Within r2SCAN with semicore states, an O atom (bonded to 1 In and 2 Zn at 1.91 to 2.11 Å) in amorphous In-Ga-Zn oxide (In:Ga:Zn = 2:1:3) (defect-free, quenched sample 7) (remark: such values missed their lab check; a learned potential made the glass) is found to have a quadrupole coupling C_Q of ¹⁷O of 4.67 MHz.

An O atom (bonded to 2 Ga and 1 Zn; 3.63 Å from the defect) at an O vacancy holding one H (charge -1; as H on metal; the missing O was bonded to 3 Ga; nearest metals Ga at 1.7 Å, Ga at 1.8 Å, Ga at 2.2 Å, Zn at 2.9 Å and Ga at 3.1 Å) in amorphous Ga-Zn oxide (Ga:Zn = 2:1) was studied in r2SCAN (remark: such values missed their lab check; a learned potential made the glass; metals trap two of the electrons), where its quadrupole coupling C_Q of ¹⁷O equals 5.10 MHz and its field-gradient asymmetry η equals 0.23.

Within r2SCAN with semicore states, an O atom (bonded to 3 Ga at 1.85 to 1.95 Å) in amorphous In-Ga-Zn oxide (In:Ga:Zn = 2:3:1) (defect-free, quenched sample 8) (remark: such values missed their lab check; a learned potential made the glass) is found to have a quadrupole coupling C_Q of ¹⁷O of 6.38 MHz.

An O atom (bonded to 2 Ga and 1 Zn; 2.98 Å from the defect) at an O vacancy (charge 0; the missing O was bonded to 1 Ga and 2 Zn; nearest metals Ga at 1.5 Å, Zn at 1.6 Å, Zn at 1.8 Å, Zn at 2.9 Å and Zn at 3.8 Å) in amorphous Ga-Zn-O with Ga:Zn = 1:1 was studied in LAK on r2SCAN geometries (remark: such values missed their lab check; a learned potential made the glass), where its quadrupole coupling C_Q of ¹⁷O equals 4.71 MHz.

An O atom (bonded to 2 Ga and 1 Zn; 2.93 Å from the defect) at two interstitial H from a split H2 (charge 0; as one H on metal and a hydroxyl; the metals nearest to either H are Ga at 1.6 Å, Ga at 2.4 Å, Ga at 2.5 Å, Zn at 2.8 Å and Ga at 3.0 Å) in amorphous Ga-Zn-O with Ga:Zn = 5:1 was studied in HSE06 on r2SCAN geometries (remark: such values missed their lab check; a learned potential made the glass), where its quadrupole coupling C_Q of ¹⁷O equals 4.46 MHz.

An O atom (bonded to 2 Ga; to 3 Ga without the defect; 3.97 Å from the defect) at interstitial H (charge -1; as a hydroxyl; nearest metals Ga at 2.4 Å, Ga at 2.6 Å, Ga at 2.6 Å, Ga at 2.7 Å and Ga at 2.8 Å) in amorphous Ga2O3 was studied in HSE06 on r2SCAN geometries (remark: such values missed their lab check; a learned potential made the glass; metals trap two of the electrons; includes a lasting rearrangement of the glass), where its quadrupole coupling C_Q of ¹⁷O equals -4.77 MHz.

Within r2SCAN with semicore states, an O atom (bonded to 3 In at 2.08 to 2.13 Å) (the lower in coupling of 2 such) in amorphous In-Ga-Zn-O (In:Ga:Zn = 3:1:1) (sample 8, generated by quenching, no defect introduced) (remark: such values missed their lab check; a learned potential made the glass) is found to have a quadrupole coupling C_Q of ¹⁷O of 4.94 MHz.

An O atom (bonded to 2 In and 1 Zn; 2.74 Å from the defect) at an O vacancy (charge +2; the missing O was bonded to 2 Ga and 1 Zn; nearest metals Zn at 2.1 Å, Ga at 2.4 Å, Zn at 2.9 Å, Ga at 2.9 Å and In at 3.1 Å) in amorphous InGaZnO4 was studied in LAK on r2SCAN geometries (remark: such values missed their lab check; a learned potential made the glass), where its quadrupole coupling C_Q of ¹⁷O equals 5.29 MHz.

Within LAK on r2SCAN geometries, an O atom (bonded to 3 In and 1 Zn; 2.62 Å from the defect) at an O vacancy holding two H (charge +2; as one H on metal and a hydroxyl; the missing O was bonded to 4 In; nearest metals In at 1.9 Å, In at 2.0 Å, In at 2.4 Å, In at 2.6 Å and In at 3.3 Å) in amorphous In-Zn oxide (In:Zn = 2:1) (remark: such values missed their lab check; a learned potential made the glass; includes a lasting rearrangement of the glass) is found to have a quadrupole coupling C_Q of ¹⁷O of 4.76 MHz.

Within r2SCAN, an O atom (bonded to 4 Zn; 3.76 Å from the defect) at an O vacancy holding one H (charge -1; as H on metal; the missing O was bonded to 1 In and 3 Zn; nearest metals In at 1.7 Å, Zn at 1.9 Å, Zn at 2.0 Å, Zn at 2.2 Å and Zn at 3.1 Å) in amorphous In-Zn-O with In:Zn = 1:3 (remark: such values missed their lab check; a learned potential made the glass; it may ionize in a larger cell; metals trap two of the electrons, and in HSE06 such forms are almost never as stable as charge +1) is found to have a quadrupole coupling C_Q of ¹⁷O of 3.81 MHz and a field-gradient asymmetry η of 0.57.

An O atom (bonded to 3 In and 1 Ga at 1.97 to 2.20 Å) in amorphous In-Ga-O with In:Ga = 1:1 (sample 8, generated by quenching, no defect introduced) was studied in r2SCAN with semicore states (remark: such values missed their lab check; a learned potential made the glass), where its quadrupole coupling C_Q of ¹⁷O equals -2.20 MHz.

Within HSE06 on r2SCAN geometries, an O atom (bonded to 2 In and 1 Ga; to 1 In, 1 Ga and 1 Zn without the defect; 2.78 Å from the defect) at an O vacancy holding one H (charge +1; as H on metal; the missing O was bonded to 1 In and 2 Zn; nearest metals Zn at 1.9 Å, In at 1.9 Å, Zn at 1.9 Å, Ga at 3.5 Å and Ga at 3.7 Å) in amorphous In-Ga-Zn-O (In:Ga:Zn = 1:2:1) (remark: such values missed their lab check; a learned potential made the glass; includes a lasting rearrangement of the glass) is found to have a quadrupole coupling C_Q of ¹⁷O of 4.72 MHz.

Within LAK on r2SCAN geometries, an O atom (of a hydroxyl; neighbours Ga at 1.93 Å (which has 4 O), Ga at 1.98 Å (5 O); H at 1.003 Å; 1.0 Å from the defect) at interstitial H (charge +1; as a hydroxyl; nearest metals Ga at 2.3 Å, Ga at 2.4 Å, Ga at 2.7 Å, Ga at 3.0 Å and Ga at 3.0 Å) in amorphous In-Ga-Zn-O (In:Ga:Zn = 1:4:1) (remark: such values missed their lab check; a learned potential made the glass) is found to have a quadrupole coupling C_Q of ¹⁷O of 5.00 MHz and a field-gradient asymmetry η of 0.62.

Within HSE06 on r2SCAN geometries, an O atom (bonded to 1 In and 2 Ga; 2.73 Å from the defect) at interstitial H (charge -1; as H on metal; nearest metals Zn at 1.8 Å, In at 2.0 Å, Zn at 2.6 Å, Ga at 2.8 Å and Ga at 2.9 Å) in amorphous In-Ga-Zn-O (In:Ga:Zn = 1:3:2) (remark: such values missed their lab check; a learned potential made the glass; usually not the lowest form at this charge) is found to have a quadrupole coupling C_Q of ¹⁷O of 3.13 MHz.

An O atom (bonded to 2 In and 1 Ga; to 3 In and 1 Ga without the defect; 2.55 Å from the defect) at an O vacancy (charge +2; the missing O was bonded to 3 In and 1 Ga; nearest metals In at 2.3 Å, In at 2.3 Å, Ga at 2.5 Å, In at 2.9 Å and Ga at 3.6 Å) in amorphous In-Ga oxide (In:Ga = 1:2) was studied in r2SCAN (remark: such values missed their lab check; a learned potential made the glass; includes a lasting rearrangement of the glass), where its quadrupole coupling C_Q of ¹⁷O equals 5.91 MHz and its field-gradient asymmetry η equals 0.19.

An O atom (bonded to 2 In, 1 Ga and 1 Zn; 2.15 Å from the defect) at an O vacancy (charge 0; the missing O was bonded to 1 In, 1 Ga and 1 Zn; nearest metals Zn at 2.1 Å, In at 2.3 Å, Ga at 2.5 Å, Ga at 2.6 Å and Zn at 3.2 Å) in amorphous In-Ga-Zn-O (In:Ga:Zn = 3:2:1) was studied in LAK on r2SCAN geometries (remark: such values missed their lab check; a learned potential made the glass), where its quadrupole coupling C_Q of ¹⁷O equals 1.87 MHz.

An O atom (bonded to 4 Zn at 1.87 to 2.19 Å) in amorphous In-Zn-O with In:Zn = 1:5 (sample 6, generated by quenching, no defect introduced) was studied in LAK on r2SCAN geometries (remark: such values missed their lab check; a learned potential made the glass), where its quadrupole coupling C_Q of ¹⁷O equals 3.02 MHz.

Within HSE06 on r2SCAN geometries, an O atom (bonded to 1 Ga and 3 Zn; 2.68 Å from the defect) at an O vacancy holding one H (charge +1; as H on metal; the missing O was bonded to 3 Ga; nearest metals Ga at 1.8 Å, Ga at 1.9 Å, Ga at 2.5 Å, Zn at 3.4 Å and Zn at 3.6 Å) in amorphous Ga-Zn-O with Ga:Zn = 1:2 (remark: such values missed their lab check; a learned potential made the glass; includes a lasting rearrangement of the glass) is found to have a quadrupole coupling C_Q of ¹⁷O of -2.65 MHz.

An O atom (bonded to 4 In at 2.13 to 2.40 Å) (the lower in coupling of 2 such) in amorphous In-Zn-O with In:Zn = 5:1 (sample 5, generated by quenching, no defect introduced) was studied in r2SCAN with semicore states (remark: such values missed their lab check; a learned potential made the glass), where its quadrupole coupling C_Q of ¹⁷O equals 2.12 MHz.

Within HSE06 on r2SCAN geometries, an O atom (bonded to 1 In and 3 Ga; 2.73 Å from the defect) at an O vacancy holding two H (charge +2; as one H on metal and a hydroxyl; the missing O was bonded to 3 Ga; nearest metals Ga at 1.9 Å, Ga at 2.2 Å, Ga at 2.3 Å, In at 3.5 Å and Ga at 3.7 Å) in amorphous In-Ga-O with In:Ga = 1:5 (remark: such values missed their lab check; a learned potential made the glass) is found to have a quadrupole coupling C_Q of ¹⁷O of 4.47 MHz.

Within HSE06 on r2SCAN geometries, an O atom (bonded to 1 In, 1 Ga and 2 Zn; 2.82 Å from the defect) at an O vacancy holding two H (charge +2; as one H on metal and a hydroxyl; the missing O was bonded to 2 In and 2 Zn; nearest metals Zn at 1.9 Å, In at 2.2 Å, In at 2.5 Å, Zn at 2.6 Å and Ga at 3.3 Å) in amorphous In-Ga-Zn-O (In:Ga:Zn = 1:1:2) (remark: such values missed their lab check; a learned potential made the glass; the sign means little, as η is near 1) is found to have a quadrupole coupling C_Q of ¹⁷O of 1.70 MHz.

An O atom (bonded to 3 In and 1 Zn at 2.01 to 2.34 Å) in amorphous In-Ga-Zn-O (In:Ga:Zn = 10:1:1) (sample 5, generated by quenching, no defect introduced) was studied in LAK on r2SCAN geometries (remark: such values missed their lab check; a learned potential made the glass), where its quadrupole coupling C_Q of ¹⁷O equals 2.51 MHz.

Within r2SCAN with semicore states, an O atom (bonded to 2 In and 2 Zn at 1.95 to 2.61 Å) in amorphous In-Zn-O with In:Zn = 1:2 (sample 6, generated by quenching, no defect introduced) (remark: such values missed their lab check; a learned potential made the glass) is found to have a quadrupole coupling C_Q of ¹⁷O of 1.66 MHz.

An O atom (neighbours Zn at 1.97 Å (which has 4 O), Zn at 2.04 Å (4 O), In at 2.09 Å (5 O), In at 2.33 Å (6 O); 2.45 Å from the defect) at an O vacancy (charge 0; the missing O was bonded to 1 Ga and 3 Zn; nearest metals Ga at 1.4 Å, Zn at 1.7 Å, Zn at 1.8 Å, Zn at 2.5 Å and Zn at 3.5 Å) in amorphous In-Ga-Zn-O (In:Ga:Zn = 1:3:6) was studied in r2SCAN (remark: such values missed their lab check; a learned potential made the glass), where its quadrupole coupling C_Q of ¹⁷O equals -1.45 MHz and its field-gradient asymmetry η equals 0.68.